Simulation summary

In5PSb4 in I-4, external pressure of 3 GPa
functional: HSE06
theoretical energy band gap: 0.80 eV

C6N6Na2Pt in P-31m, under biaxial strain of +1.5% in the (0001) plane, other dimensions fixed
functional: mTASK
theoretical energy band gap: 6.56 eV

La2SSe2 in C2/m
functional: GW (G₀W₀@r²SCAN)
theoretical energy band gap: 3.01 eV

cobalt platinum nickel silicide (CoPtNi2Si4) in I4mm, -2.4% equibiaxial strain in (001)
functional: HSE06
theoretical energy band gap: 0.00 eV